F₂ on Cl-terminated Si(111), all top-layer Si dangling bonds capped by Cl, coverage 0.87 per nm², intact by HSE06-D3//r²SCAN+rVV10 (remark: not checked against measurements; at best metastable, as a reacted form is lower in r2SCAN+rVV10) -> adsorption energy (negative if bound) -0.03 eV
Ru(acac)2(CO)2 adsorbed on Al-terminated RuAl(100) precovered with 11.2 H per nm², 1.61 nm² cell, acac: acetylacetonate by r²SCAN+rVV10//rev-vdW-DF2 (remark: the same calculation in rev-vdW-DF2 missed its lab check on clean surfaces) -> adsorption energy (negative if bound) -5.49 eV, change in adsorption energy from the clean surface (positive if weaker) -1.03 eV
Ti(CH3CH(CH3)O)4 adsorbed on Si-terminated C54-TiSi2(111) precovered with 7.7 Cl per nm², 1.82 nm² cell by optB88-vdW//rev-vdW-DF2 (remark: the same calculation in rev-vdW-DF2 missed its lab check on clean surfaces; the surface itself rearranges; an adsorbed state may be short-lived; may include a further rebuilding of the surface) -> adsorption energy (negative if bound) -1.08 eV
HfCp(NMe2)3 adsorbed on Ge(100)-(2×1), with one OH and one H on each dimer, and every OH on the same side of the row, coverage 0.78 per nm², intact by r²SCAN+rVV10 (remark: not checked against measurements; partly dissociated, with a bond stretched by over 18%; at best metastable, as a reacted form is lower in r2SCAN+rVV10) -> adsorption energy (negative if bound) -1.04 eV
SiH₂Cl₂ on α-Al₂O₃(0001) chlorinated to 5.1 terminal Cl per nm², with 5.1 bridging OH per nm², coverage 0.73 per nm², intact by r²SCAN+rVV10 (remark: not checked against measurements) -> adsorption energy (negative if bound) -0.20 eV
Mo(PF₃)₆ adsorbed on the silicon-terminated (112) face of tetragonal MoSi₂ already covered with 2.4 hydrogen atoms per square nanometer, 1.65 nm² cell by optB88-vdW//rev-vdW-DF2 (remark: the same calculation in rev-vdW-DF2 missed its lab check on clean surfaces) -> adsorption energy (negative if bound) -0.78 eV, change in adsorption energy from the clean surface (positive if weaker) -0.05 eV
SiF3I adsorbed on Si-terminated ZrSi2(021) (axes c < a < b) by optB88-vdW//rev-vdW-DF2 (remark: the same calculation in rev-vdW-DF2 missed its lab check) -> adsorption energy (negative if bound) -0.46 eV, formation energy (against HF(g), SiH4(g), HI(g) and H2(g)) -5.06 eV
HNMe2 adsorbed on β-Si3N4(10-10) with 4.5 NH2 and 4.5 NH per nm², coverage 0.76 per nm², intact by HSE06-D3//r²SCAN+rVV10 (remark: not checked against measurements) -> adsorption energy (negative if bound) -0.63 eV
aniline adsorbed on fluorinated wurtzite ZnO(0001), with 5.6 bridging F per nm², coverage 0.92 per nm², intact by rev-vdW-DF2//r²SCAN+rVV10 (remark: not checked against measurements; the slab has an unscreened polarization field; a bond of the surface opens) -> adsorption energy (negative if bound) -1.83 eV
SiH4 adsorbed on Si-terminated tetragonal WSi2(112) precovered with 14.5 Si per nm², 1.24 nm² cell by r²SCAN+rVV10//rev-vdW-DF2 (remark: the same calculation in rev-vdW-DF2 missed its lab check on clean surfaces; the surface itself rearranges; the layer rearranges into a lower form than its reference; an adsorbed state may be short-lived; the search may have missed a lower arrangement of the layer) -> adsorption energy (negative if bound) -0.48 eV, change in adsorption energy from the clean surface (positive if weaker) -0.25 eV
SiH4 adsorbed on Ir(211) precovered with 1.6 hfac per nm², 1.82 nm² cell, hfac: hexafluoroacetylacetonate by rev-vdW-DF2 (remark: this method missed its lab check on clean surfaces; it may split as it lands) -> adsorption energy (negative if bound) -0.24 eV
AsH3 adsorbed on hydroxylated bixbyite In2O3(111), with 3.4 bridging OH per nm², coverage 0.56 per nm², intact by HSE06-D3//r²SCAN+rVV10 (remark: not checked against measurements) -> adsorption energy (negative if bound) -0.66 eV
SiMe3(NMe2) adsorbed on hydroxylated tetragonal SrTiO3(001), SrO-ended, with 3.3 OH that bridge two Sr and 3.3 lattice OH per nm², coverage 0.83 per nm², intact by r²SCAN+rVV10 (remark: not checked against measurements; the real surface's reconstruction is left out; the surface is metastable, as it has a lower form; a bond of the surface opens) -> adsorption energy (negative if bound) -0.89 eV
adsorbed H₂O on Ru(101̄5) bearing 1.2 preadsorbed 2,3-dimethylbutadiene (dmbd) molecules per nm², 1.69 nm² cell, dmbd: 2,3-dimethylbutadiene by optB88-vdW//rev-vdW-DF2 (remark: the same calculation in rev-vdW-DF2 missed its lab check on clean surfaces) -> adsorption energy (negative if bound) -0.81 eV
GaMe3 adsorbed on Pt(111), with a quarter layer of O in fcc hollows (2×2), coverage 0.94 per nm², intact by r²SCAN+rVV10 (remark: not checked against measurements; at best metastable, as a reacted form is lower in r2SCAN+rVV10) -> adsorption energy (negative if bound) -1.05 eV
acetylacetone (enol) adsorbed on GaN(10-10), with one OH on each top Ga and one H on each top N, coverage 1.01 per nm², intact by rev-vdW-DF2//r²SCAN+rVV10 (remark: not checked against measurements) -> adsorption energy (negative if bound) -0.62 eV
Ni(EtCp)2 adsorbed on Al/Ni-terminated NiAl(110) precovered with 4.9 C2H5 per nm², 1.64 nm² cell by rev-vdW-DF2 (remark: this method missed its lab check on clean surfaces) -> adsorption energy (negative if bound) -0.83 eV, change in adsorption energy from the clean surface (positive if weaker) 0.21 eV
P(CH₃)₃ on Al/Cu-terminated η2-CuAl(001) (axis setting b < c < a) by RPBE//rev-vdW-DF2 (remark: the same calculation in rev-vdW-DF2 missed its lab check) -> adsorption energy (negative if bound) -0.62 eV, formation energy (against CH4(g), PH3(g) and H2(g)) 1.11 eV
H₂O adsorbed on Al/Cu-terminated θ-CuAl₂ (101) slab by rev-vdW-DF2 (remark: this method missed its lab check) -> adsorption energy (negative if bound) -0.56 eV
SiH2Cl2 adsorbed on Ni-terminated δ-Ni2Si(100) (axes b < a < c) precovered with 22.9 Ni per nm², 1.05 nm² cell by optB88-vdW//rev-vdW-DF2 (remark: the same calculation in rev-vdW-DF2 missed its lab check on clean surfaces; an adsorbed state may be short-lived; it may split as it lands) -> adsorption energy (negative if bound) -1.01 eV
RhCl(CO)2 adsorbed on Rh(100) by optB88-vdW//rev-vdW-DF2 (remark: the same calculation in rev-vdW-DF2 missed its lab check; some starts fell apart, so it may be short-lived) -> adsorption energy (negative if bound) -3.98 eV, formation energy (against Rh(s), CH4(g), H2O(g), HCl(g) and H2(g)) 0.81 eV
adsorbed HCOOH on Mo(110) with preadsorbed CO at 7.1 per nm², 1.12 nm² cell by optB88-vdW//rev-vdW-DF2 (remark: the same calculation in rev-vdW-DF2 missed its lab check on clean surfaces) -> adsorption energy (negative if bound) -1.56 eV, change in adsorption energy from the clean surface (positive if weaker) 0.16 eV
AlHF2 adsorbed on Al-terminated Ni2Al3(10-11) by RPBE//rev-vdW-DF2 (remark: the same calculation in rev-vdW-DF2 missed its lab check) -> adsorption energy (negative if bound) -1.82 eV, formation energy (against Al(s), HF(g) and H2(g)) -3.90 eV
atomic N adsorbed on bare 4H-SiC(11-20), coverage 0.93 per nm² by HSE06-D3//r²SCAN+rVV10 (remark: the same calculation in r2SCAN+rVV10 missed its lab check; a bond of the surface opens) -> adsorption energy (negative if bound) -4.47 eV, adsorption energy (against half a free N2 molecule) 0.44 eV